Simulation summary

Formula  System  Method  Result
second intermediate in the aqueous cleavage of the Si-Si bond of SiF-Si at a corner of a ten-atom cage cut from silicon and capped with H, as on a (111) face (a cluster model of silicon) by acid hydrolysis with H3O⁺  3 further explicit waters, etchant at 1 mol/L, associative path; at this point: with the bond broken and a new group on the center  B3LYP-D4/C-PCM  Si-Si distance (bond to the leaving group) 4.116 Å; Si-O distance (new bond) 1.662 Å; angle between the new bond and the bond to the leaving group 43 degrees
second transition state in the aqueous cleavage of the Si-Si bond of SiF3-SiH2CH3 (a cluster model of carbon-doped silicon) by F⁻  3 further explicit waters, etchant at 1 mol/L, associative path; at this point: Si-O forms  B3LYP-D4/C-PCM  Si-Si distance (bond to the leaving group) 2.357 Å; magnitude of the imaginary frequency 69 cm-1; Si-O distance (forming bond) 2.482 Å; angle between the forming bond and the bond to the leaving group 83 degrees